Calculated properties

According to PBEsol, WTi4CN4 (#156) has a net spin moment of 0.10 μB per atom.
At the rev-vdW-DF2 level, nickel oxide (NiO) (#225) (under biaxial strain of +1.5% in the (001) plane) (remark: not the ground state) shows a net spin moment of 0.69 μB per atom.